Simulation summary

Q: What does PET-MAD-S 1.6+D3(BJ) (machine-learned potential) give for LaAlS2 (P21/m)?
A: The atomic volume is 21.3 Å³ per atom.

Q: What does HISS give for Ga3AlPN3 (Pm)?
A: The atomic volume is 12.8 Å³ per atom.

Q: What does HSE06 give for Li2RaGeSe4 (I-42m) (+1.6% biaxial strain parallel to (001))?
A: The atomic volume is 27.2 Å³ per atom.

Task: estimate the LDA result for Ca6SeS5 (P-62m).
Answer: atomic volume 22.4 Å³ per atom

Q: What does MS-PBEl give for BaBi2B2O7 (R32)?
A: The atomic volume is 14.9 Å³ per atom.

Q: What does optB86b-vdW give for HgGeS (P3m1) (-2.4% biaxial strain parallel to (0001))?
A: The atomic volume is 24.9 Å³ per atom.

Task: estimate the PET-OMat-S (machine-learned potential) result for Zn6S3Se2Te (R3m).
Answer: atomic volume 22.8 Å³ per atom

Task: estimate the PET-OMAD-S (machine-learned potential) result for InGa5Bi6 (P3m1).
Answer: atomic volume 32.7 Å³ per atom

Q: What does HISS give for ZnHgS2 (Pmn21)?
A: The atomic volume is 23.4 Å³ per atom.

Q: What does PBEsol give for Sc2NS (P63/mmc)?
A: The atomic volume is 13.9 Å³ per atom.

Task: estimate the HSE06 result for Cu2ZnSnSeTe3 (Cm).
Answer: atomic volume 27.5 Å³ per atom

Q: What does PBEsol give for BaCaTiSe4 (P4/nbm)?
A: The atomic volume is 33.4 Å³ per atom.